Q: What does r2SCAN give for S1 Ti6 [#63]?
A: The volume is 16.5 Å³ per atom.

Task: estimate the r2SCAN result for Al2 Co1 Mn1 [#123].
Answer: calculated band gap 0.00 eV

Q: What does r2SCAN give for B3 Zr7 [#166]?
A: The density is 5.80 g/cm³, the energy above competing phases is 181 meV/atom, the cohesive energy is 6.14 eV/atom and the states at Fermi level is 0.86 per eV per atom.

Q: What does r2SCAN give for Co1 Fe1 Ge2 [#4]?
A: The magnetic moment is 0.00 μB per atom.

Q: What does r2SCAN give for B3 Bi1 Sc4 [#8]?
A: The magnetic moment is 0.00 μB per atom.

Task: estimate the r²SCAN+rVV10 result for the (015) face of Bi2 Cd2 Li1 Na3 O1 [#71].
Answer: surface energy 0.46 J/m²

Experiment gives RuSe2 (Pa-3) a formation enthalpy of -38.6 kcal/mol (298 K).
Q: What does r²SCAN+rVV10 give for ruthenium diselenide (RuSe2) [#58] (spin polarisation off)?
A: The formation energy is -0.53 eV per atom.

Q: What does r²SCAN+U give for Ca1 Cu3 Ge1 O12 Tc3 [#148]?
A: The formation energy is -1.69 eV per atom.

As measured, AlP (F-43m) has a formation enthalpy of -166.5 kJ/mol (single crystal, 298 K).
Task: estimate the r²SCAN+rVV10 result for zincblende aluminum phosphide.
Answer: formation energy -0.73 eV per atom

Q: What does r2SCAN give for Li1 S3 Zr2 [#182] (spin polarisation off)?
A: The density is 4.47 g/cm³, the cohesive energy is 5.40 eV/atom and the states at Fermi level is 0.204 per eV per atom.

Task: estimate the HSE06 result for ZnWO3 [Fddd].
Answer: calculated band gap 1.59 eV

Q: What does r2SCAN give for Pt3 Si1 Y2 [#14]?
A: The density is 11.38 g/cm³, the energy above competing phases is 30 meV/atom, the cohesive energy is 6.26 eV/atom and the states at Fermi level is 0.34 per eV per atom.

Task: estimate the r²SCAN+rVV10 result for O4 Sn2 Ti1 [#12].
Answer: volume 15.3 Å³ per atom

Q: What does r2SCAN give for BeGa2SiN4 [Pc]?
A: The calculated least direct gap is 4.19 eV.

Q: What does r2SCAN give for Al1 B3 Co1 H1 O8 [#42]?
A: The volume is 7.1 Å³ per atom.

Task: estimate the r²SCAN+U+rVV10 result for C3 Cr1 O6 [#167].
Answer: density 2.31 g/cm³ and energy above competing phases 73 meV/atom